DFT results

At the GLLB-SC level, Ga<sub>2</sub>PAs in Cm (under biaxial strain of -1% in the (100) plane) shows a hole eff. mass (directional harmonic avg.) of 0.219 m_e. At the vdW-DF-C09 level, Ga8TeSe7 in P3m1 shows a hole eff. mass (directional harmonic avg.) of 0.271 m_e. At the mBJ level, TaNbS5 in Cm shows a hole eff. mass (directional harmonic avg.) of 1.069 m_e. According to DFT-PBE, ZrSr<sub>2</sub>O<sub>4</sub> in Pbam (+1% biaxial strain parallel to (010), zero out-of-plane strain) has a hole eff. mass (directional harmonic avg.) of 1.380 m_e, an energy difference ΔE with respect to the unstrained lattice of 2.155 meV per atom and a direction-averaged in-plane stress σ<sub>ip</sub> (positive for tension) of 2.489 GPa. According to DFT-PBEsol, NbTaLi<sub>2</sub>O<sub>6</sub> in C2/m (-1.2% uniaxial strain parallel to [100]) has a hole eff. mass (directional harmonic avg.) of 1.440 m_e, an energy difference ΔE with respect to the unstrained lattice of 1.111 meV per atom and a uniaxial stress (tension positive) of -2.117 GPa. At the DFT-PBE level, dilithium carbonate (Li<sub>2</sub>CO<sub>3</sub>) in C2/m (remark: doubtful) shows a hole eff. mass (directional harmonic avg.) of 2.551 m_e. At the DFT-PBEsol level, aluminium orthovanadate (AlVO<sub>4</sub>) in I4<sub>1</sub>/a shows a hole eff. mass (directional harmonic avg.) of 1.507 m_e. According to PBE+D3(BJ), LiBiCl4 in C2/m (remark: doubtful) has a hole eff. mass (directional harmonic avg.) of 1.587 m_e.